Calculated properties

Calculations on La2CuAl [P4/mmm] (-1.5% uniaxial strain along [001]) with GGA-PBE yield an electronic DOS in a window of about ±0.2 eV centered on the Fermi energy of 0.875 states/eV per atom, a Fermi velocity averaged over the Fermi surface of 3.159 10⁵ m/s, a strain energy per atom of 0.933 meV per atom and a uniaxial stress (tension positive) of -0.697 GPa.
Calculations on Fe2Co3Ni3 [Fmmm] with r²SCAN yield an electronic DOS in a window of about ±0.2 eV centered on the Fermi energy of 0.646 states/eV per atom, a degree of spin polarisation around EF of -63.40 % and a largest atomic spin magnetic moment of 3.023 Bohr magnetons.
With rSCAN, we obtain for AgCu2Sn [P-6m2] (+1.6% biaxial strain in the (0001) plane) an electronic DOS in a window of about ±0.2 eV centered on the Fermi energy of 0.398 states/eV per atom and a Fermi velocity averaged over the Fermi surface of 9.680 10⁵ m/s.
With GGA-PBE, we obtain for SrPbNb2O6 [P4/mmm] (+3% biaxial strain in the (001) plane) an electronic DOS in a window of about ±0.2 eV centered on the Fermi energy of 0.339 states/eV per atom, a strain energy per atom of 24.28 meV per atom and an average in-plane normal stress (+ tensile, − compressive) of 9.162 GPa.